Simulation summary

When Clᵢ in Cu (copper) (space group Fm-3m) (ground-state configuration, Cl adjacent to 6 Cu) is calculated with r²SCAN, the minimum Cl-Cu distance is 2.13 Å and the shortest distance from Cl to any Cu site of the undistorted host lattice is 1.58 Å.